Compound; Space group; Case; Theory; Remark; Result
TiAl₃ (titanium trialuminide); I4/mmm; iron impurity atoms dissolved, rich limits set by the pure elements or spontaneous vacancies, ignoring other compounds; optB86b-vdW on r2SCAN geometries; "the same calculation in r2SCAN missed its lab check; this route is in doubt"; "Ti-rich equilibrium activation enthalpy of diffusion via V_Al, with its most stable site as the zero of energy 2.53 eV; equilibrium Ea for Al-vacancy-assisted diffusion from the ground-state site, Al-rich 4.66 eV"
Al₃Sc (scandium trialuminide); Pm-3m; chromium impurity atoms dissolved, rich limits set by the pure elements or spontaneous vacancies, ignoring other compounds; RPBE on r2SCAN geometries; the same calculation in r2SCAN missed its lab check; "equilibrium Ea for Al-vacancy-assisted diffusion from the ground-state site, Al-rich 3.17 eV; Sc-rich equilibrium activation enthalpy of diffusion via V_Al, with its most stable site as the zero of energy 1.95 eV"
NiAl (nickel monoaluminide); Pm-3m; tungsten impurity atoms dissolved, rich limits set by the pure elements or spontaneous vacancies, ignoring other compounds; PBEsol on r2SCAN geometries; the same calculation in r2SCAN missed its lab check; "Ni-rich equilibrium activation enthalpy of diffusion via V_Al, with its most stable site as the zero of energy 3.20 eV; equilibrium Ea for Al-vacancy-assisted diffusion from the ground-state site, Al-rich 4.86 eV"
CuAl₂ (copper dialuminide); I4/mcm; tungsten impurity atoms dissolved, rich limits set by the pure elements or spontaneous vacancies, ignoring other compounds; RPBE on r2SCAN geometries; the same calculation in r2SCAN missed its lab check; "Cu-rich equilibrium activation enthalpy of diffusion via V_Al, with its most stable site as the zero of energy 1.96 eV; equilibrium Ea for Al-vacancy-assisted diffusion from the ground-state site, Al-rich 2.39 eV"
RuAl; Pm-3m; dissolved Pt, rich limits set by the pure elements or spontaneous vacancies, ignoring other compounds; DFT-r2SCAN; "this method missed its lab check; this route is in doubt"; "Ru-rich equilibrium activation enthalpy of diffusion via V_Al, with its most stable site as the zero of energy 7.24 eV; equilibrium Ea for Al-vacancy-assisted diffusion from the ground-state site, Al-rich 11.50 eV"